crystal & symmetry & case & method & remark & result \\
\hline
CsPSSe2 & Immm & +1.6% uniaxial strain along [100] & PBEsol+D3(BJ) & doubtful: it relaxed to a cell whose proportions differ from the given one's by over 8% & ΔE vs. the undeformed cell 0.881 meV per atom; longitudinal stress in uniaxial tension (+) or compression (−) 0.737 GPa \\
antiperovskite SnCa$_3$O & - & (111) in-plane biaxial strain of +0.75% & rSCAN & - & ΔE vs. the undeformed cell 1.212 meV per atom; mean biaxial stress (tension positive) 1.079 GPa \\
Fe$_3$Cd$_2$Si & R$\bar{3}$m & +2.4% biaxial (0001) strain at constant perpendicular cell length & GGA-PBEsol & doubtful & ΔE vs. the undeformed cell 15.10 meV per atom \\
Zn$_2$SiGeSe$_6$ & R3 & +1.5% strain applied along the [0001] axis & optPBE-vdW & - & ΔE vs. the undeformed cell 0.361 meV per atom; longitudinal stress in uniaxial tension (+) or compression (−) 0.361 GPa \\